Simulation summary

monolayer BiOBr on TaSe2; r²SCAN+rVV10 with HSE06 band edges (remark: this method failed a lab check: a barrier's change between two contacts, against spectra); n-type Schottky barrier height: 0.615 eV
SiGe(110)/PtSn4 interface; r2SCAN; interfacial energy per unit area (γ_int): 0.56 J/m2
TiVNi6 (P-6m2); r²SCAN + spin-orbit coupling; magnetocrystalline anisotropy constant: -0.093 MJ/m³; E_MAE: -0.052 meV per magnetic atom
NiRh6Ir2 (P-1); r2SCAN; EFG Vzz (Ir): -2.76 ×10²¹ V/m²; EFG asymmetry parameter η at the Ir site: 0.45
Nb-terminated niobium diboride (0001) with a chromium(110) overlayer; r²SCAN+rVV10 (remark: this method failed its lab check); θc: 53 deg
Ba4PN (P2/m); r²SCAN+rVV10; plasma frequency: 0.71 eV; Fermi velocity vF (rms): 1.55 ×10⁵ m/s; product of electrical resistivity ρ and carrier mean free path λ: 165 ×10⁻¹⁶ Ω m²; ωp,min: 0.27 eV; ħω_p (max): 1.05 eV; best-axis ρλ: 73.6 ×10⁻¹⁶ Ω m²
Bi2S6O21 (P-1), holes; HSE06 + spin-orbit coupling (remark: The holes are so heavy that they may hop rather than move in bands, which the calculation assumes); max. power factor/τ (T = 600 K): 2.0 ×10¹⁰ W/(m K² s)
Sr3Au2P4 (C2/m); r2SCAN; EFG Vzz (Au): 36.9 ×10²¹ V/m²; EFG asymmetry parameter η at the Au site: 0.17; magnitude of CQ(Au): 488 MHz; highest-frequency Au NQR line: 245 MHz
CaSnS2 (P21/m), holes; r²SCAN + spin-orbit coupling (remark: The undoped crystal's own electrons and holes change the coefficient by 10 μV/K or more up to 10¹⁸ per cm³ at 900 K, and the second set's often at heavier doping and lower temperature too. Those values hang on the gap, and on giving electrons and holes the same relaxation time. r2SCAN usually makes a gap too narrow. HSE06 gives these bands a gap of 0.81 eV); highest power factor normalised by the relaxation time at 900 K with a Seebeck coefficient of magnitude no less than 100 microvolts per K: 33 ×10¹⁰ W/(m K² s)
La2W3O12 (C2/c), holes; r²SCAN + spin-orbit coupling (remark: The holes are so heavy that they may hop rather than move in bands, which the calculation assumes); max. power factor/τ (T = 300 K): 8.0 ×10¹⁰ W/(m K² s); max. power factor/τ (T = 600 K): 9.9 ×10¹⁰ W/(m K² s); max. power factor/τ (T = 900 K): 9.9 ×10¹⁰ W/(m K² s)
Fe2(C2O4)(HPO4)2·2H2O (P-1), temp. 300 K; r²SCAN+U+rVV10; κ-weighted median phonon group velocity for transport along the most conductive direction: 2.3 km s⁻¹; median lifetime of phonons carrying heat along the best-conducting direction: 8.6 ps
ZnGa2Te2Se2 (P1); r²SCAN+rVV10 and r²SCAN; polaronic hole mass: 0.47 m_0